DFT results

Q: What does r2SCAN+rVV10 give for the band of the bend of OH bonded to Ga and In (the higher in wavenumber of 2 such; one mode per cell) at the reacting site before the step O-H* + O-HfCl3* → (O)2HfCl2* + HCl (earlier: HfCl4 binds at O-H and loses Cl as HCl) on amorphous InGaZnO4 with 6.9 OH per nm² (1.2 nm² cell) (remark: such values missed their lab check in r2SCAN+rVV10; one small patch, and a learned potential made the glass)?
A: The harmonic vibrational wavenumber ν̃ is 853 cm-1 and the harmonic frequency of the deuterated isotopologue (D replacing H) is 660 cm-1.

Task: estimate the r²SCAN result for Fe on Ga's site next to interstitial Li in wurtzite GaN in P63mc (charge 0, Cs symmetry, local vibrational mode: the 2nd highest of 6, mostly of atoms other than the defect's Li) (remark: may lie within the host's longitudinal optical band).
Answer: ω_harm 750 cm-1 and harmonic frequency with ⁶Li replacing ⁷Li at the defect's Li site 755 cm-1

Task: estimate the r2SCAN+rVV10 result for the band of the bend of CH bonded to two C and Si (mixed with the bend of CH bonded to two C; C-C stretch of CH bonded to two C; the highest in wavenumber of 3 such; one mode per cell) at the reacting site after the step Si-H* + CoCp2 → Si-C5H5* + CoH(C5H5) on Si(100)-(2×1), with one H on each dimer atom (1.2 nm² cell) (remark: the product may have lower forms).
Answer: harmonic vibrational wavenumber ν̃ 1230 cm-1 and harmonic frequency of the deuterated isotopologue (D replacing H) 992 cm-1

Task: estimate the PBEsol result for the band of the Hf-O stretch of OH bonded to Hf (mixed with the torsion of OH bonded to Hf; 3 modes per cell) at the reacting site before the step O-H* + HfI4 → O-HfI3* + HI on hydroxylated (-111) face of monoclinic-phase HfO2 with singly coordinated OH at 2.3 nm⁻² and bridging OH at 2.3 nm⁻² (simulation cell of 1.3 nm²) (remark: such values missed their lab check in r2SCAN+rVV10; less sure, as it couples to atoms that were held).
Answer: intensity-weighted band centre (harmonic) 517 cm-1